First-principles data

With HSE06 on r2SCAN geometries, we obtain for nitrogen replacing silicon at the Shockley partial of 90° character in Si (No. 227) (Burgers vector 1/6⟨112⟩, line along ⟨110⟩, glide plane (111), core structure: glide set, with the single-period reconstruction, one defect per 15.4 Å of line) (remark: the same calculation in r2SCAN missed its lab check; the clean core has a lower form, which was corrected for) a dislocation binding energy for a Fermi level 0.1 eV above the valence band maximum, positive if attractive of 1.32 eV and a dislocation binding energy for a Fermi level 0.98 eV above the valence band maximum, positive if attractive of 1.64 eV.
With r²SCAN, we obtain for interstitial C at the C core of the 90° Shockley partial in SiC (No. 216) (Burgers vector 1/6⟨112⟩, line along ⟨110⟩, glide plane (111), core structure: glide set, with the double-period reconstruction, one defect per 12.3 Å of line) (remark: this method missed its lab check in Si) a defect–dislocation binding energy at midgap E<sub>F</sub>, q = 0 at the core and q = +1 in the bulk, positive for attraction of 5.14 eV, a dislocation binding energy of the defect with charge +1, positive if attractive of 4.79 eV and a dislocation binding energy of the defect with charge 0, positive if attractive of 5.59 eV.
Calculations on Ga_P at the In core of the 90° Shockley partial dislocation in InP (No. 216) (Burgers vector 1/6⟨112⟩, line along ⟨110⟩, glide plane (111), core structure: glide set, with the double-period reconstruction, one defect per 16.7 Å of line) with r²SCAN (remark: this method missed its lab check in Si; includes the potential of a charged line, which depends on the cell) yield a dislocation binding energy for a Fermi level 0.54 eV above the valence band maximum, positive if attractive of 1.87 eV and a dislocation binding energy for a Fermi level 1.03 eV above the valence band maximum, positive if attractive of 1.11 eV.